Calculations on the point defect $\mathrm{W_{Ti}}$ in cubic TiCoNiGa [F$\bar{4}$3m] (1-in-8 replacement) with PBEsol+DMFT yield a largest lasting moment of a d shell in the paramagnet of 0.494 μB and a largest instantaneous moment of a d shell of 1.588 μB.
Calculations on Rh4Co5 [I4/mmm] with PBEsol+DMFT yield a largest lasting moment of a d shell in the paramagnet of 0.968 μB and a largest instantaneous moment of a d shell of 1.722 μB.
With PBEsol+DMFT, we obtain for the point defect $\mathrm{Co_{Mn}}$ in tetragonal La$_{2}$MnAuN [P4/mmm] (25% Co substitution) a largest lasting moment of a d shell in the paramagnet of 3.443 μB and a largest instantaneous moment of a d shell of 3.639 μB.
Calculations on monoclinic Mn$_{3}$Ir$_{2}$Se$_{8}$ [C2/m] with PBEsol+DMFT (remark: not the ground state) yield a largest lasting moment of a d shell in the paramagnet of 4.403 μB and a largest instantaneous moment of a d shell of 4.454 μB.
With PBEsol+DMFT, we obtain for the point defect $\mathrm{Cr_{Cu}}$ in chalcopyrite CuGaSe$_{2}$ (1-in-8 replacement) a largest lasting moment of a d shell in the paramagnet of 4.700 μB and a largest instantaneous moment of a d shell of 4.733 μB.
Calculations on tetragonal Pd$_{6}$AuZn [P4/mmm] with PBEsol+DMFT yield a largest lasting moment of a d shell in the paramagnet of 0.087 μB and a largest instantaneous moment of a d shell of 0.667 μB.
Calculations on the point defect $\mathrm{Mg_{Mn}}$ (site 2 of 2) in rhombohedral CaMn$_{2}$SnO$_{6}$ [R3] (1-in-8 replacement) with PBEsol+DMFT yield a largest lasting moment of a d shell in the paramagnet of 4.797 μB and a largest instantaneous moment of a d shell of 4.817 μB.
Calculations on the monoclinic Ba$_{2}$CuP$_{2}$O$_{8}$(001) surface [C2/m] (13.2-Å-thick slab) with PBEsol+DMFT (remark: not the ground state) yield a largest lasting moment of a d shell in the paramagnet of 0.859 μB and a largest instantaneous moment of a d shell of 0.938 μB.
With PBEsol+DMFT, we obtain for the point defect $\mathrm{Rh_{Ni}}^{0}$ in rhombohedral Mg$_{4}$Rh$_{3}$Ni [R$\bar{3}$m] (simulation box of 32 atoms) a largest lasting moment of a d shell in the paramagnet of 0.133 μB and a largest instantaneous moment of a d shell of 0.982 μB.
Calculations on orthorhombic Sr$_{2}$FeCoN$_{4}$ [Cmc2$_{1}$] with PBEsol+DMFT yield a largest lasting moment of a d shell in the paramagnet of 0.349 μB, a largest instantaneous moment of a d shell of 1.885 μB and a mass enhancement of the quasiparticles of 1.349.
With PBEsol+DMFT, we obtain for rhombohedral Ti$_{3}$MoC$_{3}$N [R3m] a largest lasting moment of a d shell in the paramagnet of 0.084 μB and a largest instantaneous moment of a d shell of 1.726 μB.
Calculations on a (10-10) film of Ti3In (about 10 Å thick, with Sn for the outermost In) with PBEsol+DMFT yield a largest lasting moment of a d shell in the paramagnet of 0.674 μB, a largest instantaneous moment of a d shell of 1.790 μB and a mass enhancement of the quasiparticles of 1.420.
With PBEsol+DMFT, we obtain for the point defect $\mathrm{Mn_{Cr}}^{0}$ in rhombohedral Mn$_{2}$Cr$_{3}$AlS$_{8}$ [R$\bar{3}$m] (simulation box of 28 atoms) a largest lasting moment of a d shell in the paramagnet of 4.710 μB and a largest instantaneous moment of a d shell of 4.742 μB.
With PBEsol+DMFT, we obtain for the point defect $\mathrm{P_{O}}$ (site 3 of 4) in triclinic Li$_{6}$Nb$_{2}$O$_{7}$ [P$\bar{1}$] (14.3% P substitution) a largest lasting moment of a d shell in the paramagnet of 0.282 μB and a largest instantaneous moment of a d shell of 1.495 μB.
Calculations on tetragonal Fe$_{2}$CoGa [P4/mmm] with PBEsol+DMFT yield a largest lasting moment of a d shell in the paramagnet of 1.834 μB and a largest instantaneous moment of a d shell of 2.337 μB.
Calculations on monoclinic K$_{2}$NiTe$_{2}$ [C2/m] with PBEsol+DMFT yield a largest lasting moment of a d shell in the paramagnet of 0.050 μB and a largest instantaneous moment of a d shell of 0.913 μB.